[optB88-vdW on rev-vdW-DF2 geometries] pristine (0001) facet of Ru, ordered monolayer of the carboxylic acid C12H24O2 (R-COOH → RCOO* + ½ H2, R = undecyl), 3.97 molecules per nm², 1 per cell (remark: not checked against measurements; noisy by about 0.05 eV): substrate work function before coating = 5.32 eV
[r²SCAN+rVV10] NH2/NH-terminated a-Si3N4 after NH2 → Br exchange at 2.6 sites/nm² (rearranged structure), 1.16 nm² cell (remark: from a provisional projection; one patch of a glass that a learned potential made): average Br–Si ICOHP of added Br bonded to 1 Si = -6.35 eV, ICOBI bond index of the Br–Si bonds, averaged over added Br with Si coordination number 1 = 0.83
[DFT (r2SCAN)] monoclinic gallium oxide, Ga-site Cu (Cu_Ga), on the 4i site with 6 O neighbours at a mean 2.00 Å (remark: the spin is unsure): number of unpaired electrons in the 0 charge state = 2, number of unpaired electrons in the -1 charge state = 1, local magnetic moment on the Cu atom in charge state 0, within its PAW sphere = 0.99 μ_B, local magnetic moment on the Cu atom in charge state -1, within its PAW sphere = 0.71 μ_B
[harmonic transition-state theory on RPBE//rev-vdW-DF2] SiF2I2(a) → SiFI2(a) + F(a) on the Si-terminated (112) face of the tetragonal polymorph of MoSi2 (remark: the reactant is unbound in this method, so this means little): log10 k_fwd (s⁻¹) at 200 °C = 1.2, log10 k_fwd (s⁻¹) at 300 °C = 3.3, log10 k_fwd (s⁻¹) at 400 °C = 4.8
[r²SCAN ΔSCF on r²SCAN+rVV10 geometries] bare C54-TiSi2(001), C atom (in C3H9Si; bonded to 3 H and Si, and to Ti of the surface) of reacted SiHMe3 (split into C3H9Si (on Si and Ti) and H (on Si and Ti)), coverage 0.64 per nm² (remark: not checked against measurements; the thin slab distorts; the surface is metastable, as it has a lower form; other products may be lower): core-level C 1s binding-energy shift (relative to C bonded to 3 H and Si in gaseous SiHMe3, after adding the adsorbate-free surface's work function) = -1.54 eV, initial-state part of the C 1s shift (relative to C bonded to 3 H and Si in gaseous SiHMe3, after adding the adsorbate-free surface's work function) = 1.05 eV, final-state (screening) part of the C 1s shift (relative to C bonded to 3 H and Si in gaseous SiHMe3, after adding the adsorbate-free surface's work function) = -2.59 eV
[transition-state theory on optB88-vdW//r²SCAN+rVV10] dried amorphous SiO2 surface exposing strained Si sites (free OH density 1.4 nm⁻²), reaction HfCl4 → HfCl3* + Cl* at a full inhibitor layer of aniline (bound by aniline → C6H6N* + H*; 1.4 per nm²), 1.45 nm² cell, gas at 10 Pa (remark: not checked against measurements; an unconfirmed saddle; one patch of a glass that a learned potential made; the slab has a lower form; with estimated vibrations): lg(k/s⁻¹) for the reaction starting from the adsorbed state, 250 °C = 1.3
[HSE06 on r²SCAN geometries] amorphous phase of In-Ga-Zn-O with 2:1:1 cation stoichiometry, H atom (of a hydroxyl; nearest O at 0.980 and 1.88 Å; its O has Ga at 2.06 Å (which has 5 O), In at 2.12 Å (5 O), Zn at 2.21 Å (4 O)) at interstitial H (charge -1; as a hydroxyl; nearest metals In at 2.5 Å, Zn at 2.6 Å, Ga at 2.6 Å, In at 2.6 Å and In at 3.0 Å) (remark: such values missed their lab check, which had only other elements; a learned potential made the glass; it may ionize in a larger cell; metals trap two of the electrons, and in HSE06 such forms are almost never as stable as charge +1; includes a lasting rearrangement of the glass): NQCC C_Q for ²H = 0.252 MHz, quadrupolar asymmetry = 0.01
[ωB97M-V//ωB97X-D3(BJ)] gaseous Mo(NtBu)H2, name: (tert-butylimido)dihydridomolybdenum: Mo 4d character of the orbital vacated on vertical ionization = 69 %, Mo 5s character of the orbital vacated on vertical ionization = 22 %, RMS radius of the vertically ionized orbital = 1.4 Å